Within r²SCAN shifted to the HSE06 gap, KPrP4O12 (space group #15) is found to have an index of refraction for b-polarized light (589 nm) of 1.60, a n(589 nm) at 10° from the a axis of 1.60 and a refractive index at 589 nm approximately along c* of 1.63.

CoRuS4 (space group #14) was studied in hybrid DFT (HSE06), where its calculated direct band gap equals 1.17 eV.

Zr4NbNi5Sn5 (space group #160) was studied in DFT (r2SCAN), where its calculated energy band gap equals 0.0 eV.

YFeAl4 (space group #51) was studied in DFT (r2SCAN), where its closest Fe–Al contact distance equals 2.30 Å and its closest Y–Fe contact distance equals 2.89 Å.

Within DFT (r2SCAN), Sr2RhPtGa4 (space group #38) (remark: metallic, and in good metals electrons carry most of the heat) is found to have a ratio of bulk modulus to shear modulus of 2.22, a longitudinal sound velocity v_L of 3.72 km s⁻¹, a sound velocity v_T (shear mode) of 1.97 km s⁻¹, an average speed of sound of 2.20 km s⁻¹, a Debye temperature (Θ_D) of 236 K and a minimal lattice thermal conductivity (k_min) of 0.55 W/(m·K).

Ti6AuGa (space group #200) was studied in DFT (r2SCAN), where its magnetic moment equals 0.0 μ_B/atom.

Within DFT (r2SCAN), ZrGe (space group #225) is found to have a bulk elastic modulus of 116 GPa.

Within DFT (r2SCAN), Mg2RhAu (space group P4/mmm) is found to have a L* value of 85, an a* coordinate in CIELAB color space of 1, a CIELAB b* (+ yellow, − blue) of 14 and a C* of 14.

Within r²SCAN+rVV10, PbGeTe2 (space group R-3m) is found to have a conduction-band density-of-states effective mass of 0.78 m_e, a N_c at 300 K of 1.7e+19 per cm³, an energy offset of the second conduction band from the first of 0.10 eV, an effective mass of a hole (m*_h) of 0.12 m_e, a hole DOS mass m_dh of 0.24 m_e and a valence band effective density of states N_v at 300 K of 2.9e+18 per cm³.

Within DFT (r2SCAN), Ti3PdO (space group #140) is found to have a Ti 3d orbital occupancy per atom of 2.8, a centroid of the occupied Ti 3d PDOS (E_F = 0) of -1.88 eV, a Pd 4d orbital occupancy per atom of 9.2, a centroid of the occupied Pd 4d PDOS (E_F = 0) of -3.90 eV, an O 2p orbital occupancy per atom of 4.9 and a centroid of the occupied O 2p PDOS (E_F = 0) of -7.97 eV.

Within DFT (r2SCAN), Lu3Cu4Ge4 (space group Immm) (remark: metallic, and in good metals electrons carry most of the heat) is found to have a ratio of bulk modulus to shear modulus of 1.50, a longitudinal sound velocity v_L of 4.70 km s⁻¹, a sound velocity v_T (shear mode) of 2.79 km s⁻¹, an average speed of sound of 3.09 km s⁻¹, a Debye temperature (Θ_D) of 361 K and a minimal lattice thermal conductivity (k_min) of 0.88 W/(m·K).

Fe3Rh4Ga (space group #123) was studied in DFT (r2SCAN), where its bare Drude plasma energy equals 4.56 eV, its solar absorptance of an opaque sample equals 43 %, its T_vis of a 10 nm film equals 16 %, its hyperbolic spectral bandwidth Δ(ħω) equals 0.00 eV and its interband ε_2 averaged over 800–2500 nm equals 22.